PBEsol gives Y2Zr2Ir4AlGa (C222) (remark: doubtful: the cell and its end members may not have kept one structure) an YZrIr2Al–YZrIr2Ga mixing energy (I-4m2 endmembers as reference) of 0.867 meV atom⁻¹.